First-principles data

## monoclinic ZrO₂, O vacancy adjacent to a Ge dopant on a Zr site, global-minimum configuration found for each charge state
r²SCAN results
remark: not checked against measurements
relaxation volume for q = +2, EF at the VBM: -3.5 Å^3
Ω_rel for q = +2 with EF at the conduction-band minimum: -3.2 Å^3
sensitivity of the defect formation energy to biaxial tensile strain in the (001) plane, charge state +2, electron chemical potential at the VBM: 158 meV/%
formation energy change per unit tensile strain under [100] uniaxial stress, q = +2, EF at the valence band maximum: 79 meV/%

## amorphous Si₃N₄ film surface with NH₂ and NH site densities of 4.3 and 4.3 nm⁻², respectively, reaction [C2HN3]H* + RuO4 → [C2HN3]ORuO2(OH)* at a full inhibitor layer of 1,2,4-triazole (bound by triazole + NH2* → C2H2N3* + NH3; 3.4 per nm²), less one molecule per cell,, 1.16 nm² surface unit cell, gas-phase pressure of 10 Pa
transition-state theory on optB88-vdW//r²SCAN+rVV10 results
remark: not checked against measurements; its edge-sharing tetrahedra may be unusually reactive; one patch of a glass that a learned potential made; the slab has a lower form; with estimated vibrations
log10 of the net turnover frequency in s⁻¹ at 150 °C, neglecting competing reactions: -5.3
log10 of the net turnover frequency in s⁻¹ at 250 °C, neglecting competing reactions: -4.2
log10 of the net turnover frequency in s⁻¹ at 350 °C, neglecting competing reactions: -3.5